Calculated properties

wurtzite GaN [P63mc], B on Ga's site, charge +1, C3v symmetry, local vibrational mode: the 5th highest of 6, in a phonon gap; r²SCAN (remark: its lab check passed, but had no case like this); isotope shift of the harmonic wavenumber (¹⁰B in place of ¹¹B at the defect's B) 5.8 cm-1
NbSi₂ [P6₂22, no. 180], Mo incorporated on the Nb sublattice (Mo_Nb); r²SCAN (remark: not checked against measurements); solution energy (against bulk Mo and bulk Nb) 0.42 eV
amorphous SiO2 with 4.1 F per nm², F atom (in CF2; bonded to C; one of 2 alike) of reacted CF2 (inserted into a surface Si-O bond), coverage 0.69 per nm²; HSE06 ΔSCF on r²SCAN+rVV10 geometries (remark: its lab check passed, but had no case like this; one small patch, and a learned potential made the glass; the surface is metastable, as it has a lower form; other products may be lower); core-level F 1s binding energy (from the vacuum level of the adsorbate-free surface, calibrated to one measured line) 692.87 eV
gas-phase dissociation Cu(acac)(NMe3)⁺ → Cu(NMe3)⁺ + acac, acac: acetylacetonato; ωB97M-V//ωB97X-D3(BJ) (remark: not checked against measurements; the double hybrid and the other functionals disagree); dissociation energy at 0 K 3.21 eV